Calculated properties

PBEsol on r2SCAN geometries predicts that Ca on Sc's site in ScAl (Pm-3m) (rich limits set by the pure elements or spontaneous vacancies, ignoring other compounds) (remark: not checked against measurements) has a heat of solution of bulk calcium at the Sc-rich limit of 0.83 eV and a heat of solution of bulk calcium at the Al-rich limit of -0.10 eV.
r2SCAN+rVV10 gives one CO2 molecule in amorphous GeSe2 (at one cell's lowest site, centred 3.47 Å from the nearest atom of the undisturbed glass, closest contact O to Se 3.31 Å) (remark: not checked against measurements; a learned potential made the glass) a solution energy E_sol (gas-phase reference, negative = bound) of -0.48 eV and a zero-point correction to the dissolution energy of 0.01 eV.
RPBE on rescaled r2SCAN geometries gives the bound C–vacancy pair, with the vacancy on the V site, in VSi2 (#180) (C next to 4 Si and 1 V, including the vacancy's formation, C taken from diamond, removed V referred to the pure element) (remark: not checked against measurements) a solution energy without ZPE correction of 4.91 eV.
optB86b-vdW on r2SCAN geometries gives Zn replacing vanadium (Zn(V)) in V2N (#162) (remark: not checked against measurements) a solution energy of Zn relative to bulk Zn and bulk V of 2.68 eV.
r2SCAN gives Rh replacing Ti (Rh(Ti)) in TiAlN2 (#141) (an ordered alloy) (remark: not checked against measurements) a solution energy of Rh relative to bulk Rh and bulk Ti of 5.03 eV.
RPBE on r2SCAN geometries predicts that vanadium replacing Nb in NbAl3 (#139) (rich limits set by the pure elements or spontaneous vacancies, ignoring other compounds) (remark: not checked against measurements) has a heat of solution of bulk vanadium at the Nb-rich limit of 0.64 eV and a heat of solution of bulk vanadium at the Al-rich limit of -1.03 eV.
RPBE on rescaled r2SCAN geometries gives the bound C–vacancy pair, with the vacancy on the Ru site, in RuO2 (#136) (C next to 3 O, including the vacancy's formation, C taken from CH4 with release of H2, removed Ru referred to the pure element) (remark: not checked against measurements; run without spin, though r2SCAN would give the crystal moments) a solution energy without ZPE correction of 2.79 eV and an energy of solution corrected for zero-point vibrations using r2SCAN frequencies of 2.33 eV.
DD-PBE0 on r2SCAN geometries gives an W atom inserted into amorphous LaAlO3 (charge +3, Fermi level at mid-gap, mean over cells' lowest sites) (remark: not checked against measurements; a learned potential made the glass) a solution energy relative to a free tungsten atom of -6.17 eV.